First-principles data

We ran rVV10 on I2Se2Ti (C2/m) (fixed ZrSe2I2 cell) and found that its lowest optical phonon at the zone centre (negative if imaginary) is 42.86 cm⁻¹.
We ran r2SCAN on Hf2La2O5Se2 (I4/mmm) and found that its lowest optical phonon at the zone centre (negative if imaginary) is 44.82 cm⁻¹, its mean electronic relative permittivity is 5.221, its long-wavelength refractive index (mean over directions) is 2.285 and its birefringence (extraordinary less ordinary index) is -0.116.